Simulation summary

r²SCAN+rVV10//rev-vdW-DF2 run on Al/Rh-terminated RhAl(110) with adsorbed Al(C2H5)2Cl (remark: the same calculation in rev-vdW-DF2 missed its lab check) finished: adsorption energy (negative if bound) = -2.06 eV, formation energy (against Al(s), CH4(g), HCl(g) and H2(g)) = -0.05 eV
r²SCAN + Boltzmann transport with a constant mean free path run on Mo2GaC MAX phase, r2SCAN-relaxed structure (remark: this method missed its lab check; the mean Hall coefficient's sign depends on the scattering that is assumed; the bands' parts of the mean Hall coefficient nearly cancel, so unequal scattering could change even its sign; so anisotropic that a polycrystal's value can lie far from the mean) finished: ordinary weak-field Hall coefficient at 295 K (negative if electron-like) (field along a) = -0.797 ×10⁻¹⁰ m³/C, ordinary weak-field Hall coefficient at 295 K (negative if electron-like) (field along c) = 0.346 ×10⁻¹⁰ m³/C, ordinary weak-field Hall coefficient at 295 K (negative if electron-like) (averaged over directions) = -0.416 ×10⁻¹⁰ m³/C
ωB97X-D3(BJ) run on gaseous MoCl(OH), name: chloro(hydroxo)molybdenum finished: zero-point energy = 0.376 eV
r²SCAN+rVV10 run on single C atom adsorbed on a suspended 2H-MoS2 monolayer (remark: the same atoms are lower as another defect; such values missed their lab check) finished: transition level above valence band (+2/+1) = -0.31 eV, transition level below conduction band (+2/+1) = 2.08 eV, transition level relative to the vacuum level (+2/+1) = -6.47 eV, transition level above valence band (+1/0) = 0.58 eV, transition level below conduction band (+1/0) = 1.19 eV, transition level relative to the vacuum level (+1/0) = -5.58 eV
r²SCAN-D4/SMD//B3LYP-D4 with no outer waters and a literature proton hydration energy run on aqueous equilibrium [ZrCl(OH)(H2O)6]²⁺ + Cl⁻ + H⁺ ⇌ [ZrCl2(H2O)6]²⁺ + H2O (remark: not checked against measurements, and ωB97M-V/SMD's mean absolute error on binding constants is 8.1 log units) finished: log10 of the equilibrium constant at 25 °C = 1.7
DFT-r2SCAN run on amorphous InGaZnO4, O atom (bonded to 2 Ga and 1 Zn; 3.42 Å from the defect) at an O vacancy holding one H (charge +1; as H on metal; the missing O was bonded to 1 Ga and 2 Zn; nearest metals Zn at 1.9 Å, Zn at 2.1 Å, Ga at 2.1 Å, Zn at 2.8 Å and In at 3.3 Å) (remark: such values missed their lab check; a learned potential made the glass; includes a lasting rearrangement of the glass) finished: quadrupole coupling C_Q of ¹⁷O = 4.87 MHz, field-gradient asymmetry η = 0.58
transition-state theory on r²SCAN+rVV10 run on bare Cu(111), RuO4 adsorbed on a full inhibitor layer of pivalic acid (bound by tBuCOOH → C5H9O2* + ½ H2; 3.4 per nm²), 1.48 nm² cell (remark: not checked against measurements; the inhibitors move aside, over an unknown barrier; with estimated vibrations) finished: Arrhenius activation energy of molecular desorption (250 °C) = 3.63 eV, log10 of the prefactor of molecular desorption in s⁻¹ (250 °C) = 17.0, log10 of the rate constant of molecular desorption in s⁻¹ (150 °C) = -26.2, log10 of the rate constant of molecular desorption in s⁻¹ (250 °C) = -17.9, log10 of the rate constant of molecular desorption in s⁻¹ (350 °C) = -12.3
PBEsol at r²SCAN's lattice run on 4H-SiC in P63mc, Mg on Si's site next to Mg on Si's site, 4H polytype, charge -1, C1 but nearly Cs symmetry, local vibrational mode: the 2nd highest of 3, mostly of atoms other than the defect's Mg, in a phonon gap (remark: its lab check passed, but had no case like this; the ground state's spin is unsure) finished: harmonic wavenumber = 663 cm-1
transition-state theory on r²SCAN+rVV10 (no better than guessing on published processes) run on bare Ru(0001) versus methylated amorphous SiO2 (SiOCH model) with 2.8 Si-CH3 per nm² and 1.4 OH per nm², initial uptake of bis(2,4-dimethylpentadienyl)ruthenium after the inhibitor aniline (100 Pa; a full layer wherever it stays), precursor pressure of 10 Pa (remark: this method missed its lab check on sticking probabilities; first steps on ideal surfaces, not a film's selectivity; one patch of a glass that a learned potential made; the slab may have a lower form; this approach missed its lab check on selectivity; uptake on Ru(0001) may be too high; uptake on SiOCH is rough) finished: log10 of the uptake rate on Ru(0001) over that on SiOCH (150 °C) = 7.3, log10 of the uptake rate on Ru(0001) over that on SiOCH (250 °C) = 5.4, log10 of the uptake rate on Ru(0001) over that on SiOCH (350 °C) = 4.2
ωB97X-D3(BJ) run on gaseous Ru(CO)3(PMe3), name: tricarbonyl(trimethylphosphine)ruthenium finished: zero-point energy = 3.831 eV
harmonic transition-state theory on rev-vdW-DF2 run on the reaction Al(C2H5)2(Cp)* → Al(C2H5)(Cp)* + C2H5* on Al-terminated θ-CuAl2(001) (remark: this method missed its lab check on barriers; a bond is so stretched that an adsorbate may be little more than its pieces) finished: log10 of the backward rate constant in s⁻¹ (300 °C, per site at unit coverages) = 6.8
r²SCAN+rVV10 run on (2×1) phase of H-covered Si(001), reaction H* + H* → H2(g) (recombinative desorption; both atoms leave one Si atom) with both atoms from the first of two neighbouring top atoms that aren't dimerised (SiH-H and GeH-H), 2.36 nm² simulation cell (remark: this method missed its lab check on barriers) finished: activation barrier = 1.96 eV, reverse barrier (from the adsorbed products) = 0.12 eV
r²SCAN-D4/SMD//B3LYP-D4 run on the aqueous reaction NH2OH + Si2H6 → SiH3(ONH2) + SiH4, undissociated molecules at 1 mol/L in pure water, no explicit solvent (remark: checked against only a few measurements) finished: Gibbs energy of reaction at 25 °C = -66.4 kJ/mol
DFT-r2SCAN run on monoclinic HfO2 in P21/c, no. 14, P_Hf, charge +1, atom: O with 1 P at 1.56 Å and 2 Hf at 2.26 to 2.27 Å, 1.6 Å from the defect finished: Bader charge of O (ground state) = -1.49 e, change in the Bader charge of O (from the perfect crystal) = -0.20 e
rev-vdW-DF2 with HSE06 band edges run on cubic SrTiO3 in Pm-3m, no. 221, Mg_Sr, μi = μi(pure element) for every species (remark: not checked against measurements) finished: formation energy with Fermi level in mid gap = 2.44 eV, most stable charge with Fermi level in mid gap = 0.00 e
DFT-r2SCAN run on Si3Ge (P-4m2) with C on 12.5% of the Ge sites (1.5×10²¹ cm⁻³), ordered alloy, periodic array of neutral dopants, at the undoped r2SCAN lattice, no spin-orbit coupling (remark: not checked against measurements) finished: energy of the conduction valley at 0.33 of the way from Γ to Z relative to the band edge (undoped host) = 0.189 eV, change on doping in the energy of the conduction valley at 0.33 of the way from Γ to Z relative to the band edge = -0.003 eV